DFT results

- Ba3O2Se4Sr3 (C2): DFT-r2SCAN calculated density 4.947 g cm⁻³, average nearest-neighbor distance 2.918 Å, cell length a 7.499 Å, b lattice parameter 13.07 Å, unit-cell edge length c 7.490 Å, β (conventional cell) 110.8 degrees